Computed values

At the PBEsol + defect scattering theory level, C at a vacancy of Cu near Cu on Al's site in Cu2Al3 (P-3m1) (replacing one 1a Al atom) (remark: not checked against measurements; may depend on the cell's size) shows an isotropic average of the dilute-limit defect resistivity per at.% of 34.5 μΩ cm per at.%.

At the PBEsol + defect scattering theory level, an added Cl atom in cobalt disilicide (Fm3̄m) (on a Co site, having kicked out the Co atom) (remark: not checked against measurements; less reliable, as a host atom has left its site; probably only metastable against splitting into two defects) shows a dρ_0/dc (c → 0) of 22.1 μΩ cm per at.%.

According to r2SCAN + defect scattering theory, interstitial N in PtAl2 (Fm-3m) (having pushed one Pt off its site) (remark: not checked against measurements; less reliable, as a host atom has left its site) has a dρ_0/dc (c → 0) of 18.4 μΩ cm per at.%.

At the LAK + defect scattering theory level, an added Sc atom in Al₂Sc (Fd3̄m) (on an Al site, having kicked out the Al atom) (remark: not checked against measurements; less reliable, as a host atom has left its site) shows a dρ_0/dc (c → 0) of 46.2 μΩ cm per at.%.